- SrCaPd2Sn4 in Amm2: DFT (r2SCAN) ratio of absorption cross-section to particle volume for a small sphere suspended in water at wavelengths of 400 to 700 nm 16 μm²/μm³, ratio of absorption cross-section to particle volume for a small sphere suspended in water at wavelengths of 700 to 1350 nm 8.2 μm²/μm³
- BaCu2SnSe4 (CBTSe) in I222: r2SCAN+rVV10 CBM effective mass 0.44 m₀
- Mg2CoIrAs2 in Ibam: DFT (r2SCAN) Fermi-level DOS including spin-orbit effects 0.32 per eV per atom
- Y4Mg5 in I4/mmm: DFT (r2SCAN) average Bader volume of Y 25.6 Å3, average Bader volume of Mg 28.3 Å3
- LiCuNiF6 in P42nm: r2SCAN+U average Bader volume of Li 2.9 Å3, average Bader volume of Cu 7.1 Å3, average Bader volume of Ni 8.5 Å3, average Bader volume of F 12.5 Å3
- K3NpCl7 in Cm: r2SCAN+rVV10 electron DOS mass m_de 21 m₀, CB effective density of states at room temperature 2.4e+21 cm^-3, ΔE to next CB (same spin) 0.00 eV, energy offset to the CBM of the other spin channel 0.75 eV, valence-band density-of-states effective mass 17 m₀, VB effective density of states at room temperature 1.7e+21 cm^-3
- PbAcO2Br in I4mm: r2SCAN+rVV10 electron DOS mass m_de 0.72 m₀, CB effective density of states at room temperature 1.5e+19 cm^-3, CB1–CB2 separation 1.91 eV, hole mass 1.8 m₀, valence-band density-of-states effective mass 4.7 m₀, VB effective density of states at room temperature 2.5e+20 cm^-3
- HfTiO4 (hafnium titanate) in P2/c: r2SCAN shifted to the HSE06 gap direct absorption onset at α = 1 μm⁻¹ 5.13 eV, calculated excess of the optical onset over the energy gap 0.30 eV, direct absorption onset at α = 10 μm⁻¹ 5.26 eV, direct absorption coefficient at 589 nm 0.00 per μm, limiting efficiency of a 0.5-micrometre-thick solar cell based on the direct absorption spectrum 0.0 %